First-principles data

CH3NC(CH3)NC on the mixed aluminum/rhodium-terminated RhAl (110) surface by rev-vdW-DF2 => shortest bond from adsorbate C to surface Rh 2.00 Å, shortest bond from adsorbate C to surface Al 2.51 Å, shortest bond from adsorbate N to surface Al 1.97 Å, longest C-N bond length within the adsorbate 1.46 Å, C-C bond length within the adsorbate 1.50 Å
CO adsorbed on bare Rh(111), coverage 1.01 per nm², intact by vdW-DF2 => shortest bond from adsorbate C to surface Rh 2.13 Å